Calculated properties

In-on-Hf substitutional defect near the amorphous HfO₂/amorphous InGaZn₄O₇ heterointerface, 0.7 Å deep in the a-HfO₂ layer measured from interface 1, bonded to 5 O
functional: TASK
remark: one site in one model; the same calculation in HSE06 missed its lab check
ε(+1/-1) − E_VBM, a-InGaZn₄O₇: 0.50 eV

wurtzite GaN, arsenic replacing nitrogen (As_{N}), net charge 0 e
functional: r²SCAN
remark: such values missed their lab check
mean N 1s BE shift vs. defect-free bulk in the initial-state approximation (9 atoms 3.3 Å from the defect centre, lower-valued of 2 groups at this distance): -0.03 eV
initial-state ΔE_B(N 1s) w.r.t. perfect crystal (one atom at r = 3.3 Å from defect center, higher-valued of 2 site types at this r): 0.00 eV
N 1s initial-state CLS (binding-energy scale, perfect-crystal reference) of one atom at a distance of 5.2 Å from the defect centre: 0.06 eV

O₃W in P2₁/c, monoclinic, zirconium replacing tungsten (Zr_{W})
functional: r2SCAN with HSE06 band edges
ZPL of the conduction-band-to-defect transition (initial charge state -1): 2.12 eV
relaxation energy E_rel (electron capture, initial charge -1): 1.19 eV
mean phonon energy E_ph for capture of an electron by the -1 charge state: 56 meV
lower bound on the electron–phonon coupling strength (Huang–Rhys S) for electron capture at defect charge -1: 21.4
classical CC-diagram barrier to nonradiative electron trapping by a defect of charge -1: 0.18 eV
luminescence band width at 300 K for capture of an electron by the defect with charge -1: 0.68 eV

regular Al-O bond near the interface of Al2O3 on As-terminated In0.5Ga0.5As(001), 1.0 Å into the amorphous Al2O3 from interface 1, the upper As-terminated (001) face of In0.5Ga0.5As against Al2O3, total charge 0, reaction: Al-O + H2O → Al-OH + H-O
functional: HSE06
remark: one path at one site in one model; the bonds that change differ from those named; the reactants have a lower arrangement; not checked against measurements
forward activation energy: 1.00 eV
reaction energy (negative = exothermic): -1.69 eV

sinoite (N₂OSi₂), tin replacing silicon (Sn_{Si}), charge -1, spin 1/2, about C1 symmetry, nucleus: Sn with 1 O at 2.02 Å and 3 N at 2.05 to 2.11 Å, part of the defect and with the most spin
functional: PBEsol on HSE06 geometries
remark: this charge is never the stable one; the isotropic part lacks core polarization
isotropic ¹¹⁹Sn hyperfine coupling constant A_iso: -12707 MHz
anisotropic ¹¹⁹Sn hyperfine coupling constant b (A∥ = a + 2b): -149 MHz

amorphous In-Ga-Zn-O (In:Ga:Zn = 3:1:2), O atom (bonded to 3 In; 2.97 Å from the defect) at an O vacancy (charge +2; the missing O was bonded to 3 In and 1 Zn; nearest metals Zn at 1.9 Å, In at 1.9 Å, In at 2.6 Å, In at 2.9 Å and In at 3.0 Å)
functional: r²SCAN
remark: not checked against measurements; a learned potential made the glass; without the cell's charged background, about 0.2 eV higher per unit of positive charge; with the core hole its sign may differ
ΔE_B(O 1s, initial state) with respect to the pristine-film O average: -0.11 eV
initial-state O 1s core-level binding energy shift relative to the same atom in the defect-free structure: -0.05 eV

the reaction H2O* + Cl* → HCl* + OH* on Al/Rh-terminated RhAl(110)
functional: r2SCAN+rVV10//rev-vdW-DF2
remark: not checked against measurements
reaction energy with each species adsorbed separately: 1.00 eV

diamond-cubic Ge in Fd-3m, N on Ge's site, at the measured lattice, charge 0, spin 1/2, about C3v symmetry, nucleus: Ge with 4 Ge at 2.44 to 2.49 Å, 2.49 Å from the atom with the most spin, mean of 6 alike
functional: HSE06
remark: probably depends on the cell's size; sensitive to the k-mesh; rough, as it's sensitive to the k-mesh; the isotropic part lacks core polarization
isotropic ⁷³Ge hyperfine constant: -7.73 MHz
⁷³Ge axial hyperfine parameter b (defined by A∥ = a + 2b): -0.64 MHz